DFT results

Ga7P2As3Sb2 (P1), neutral As-site vacancy (VAs) (site 3 of 3), 28 atoms per supercell, pure elements as reference by r2SCAN+rVV10 → E_form 3.36 eV
VCr3 (P4/mmm) by DFT-r2SCAN → near-Fermi-level density of states (DOS, window half-width ≈ 0.4 eV) 0.573 states/eV per atom
SnSi6Ge5 (P1) by MACE-MPA-0 (machine-learned potential) → G_VRH 30.88 GPa, Hill Young's modulus EH 77.22 GPa, highest Γ-point phonon frequency of the simulation cell 366.1 cm^-1, Voigt-Reuss-Hill Poisson ratio ν_VRH 0.250, Vickers hardness HV from an empirical formula 4.663 GPa, longitudinal sound velocity vl (polycrystalline) 4.606 km/s
Y4ScSiTe5 (C2/m) by DFT-PBEsol → near-Fermi-level density of states (DOS, window half-width ≈ 0.4 eV) 0.244 states/eV per atom, alloy formation enthalpy from the C2/m parent compounds Sc5SiTe5 and Y5SiTe5 20.88 meV/atom